quadruple perovskite TmCu3Mn4O12 (#204); r2SCAN+U; atomic volume 9.5 A^3/atom
Ge3Si13 (#1); r²SCAN; atomic volume 20.6 A^3/atom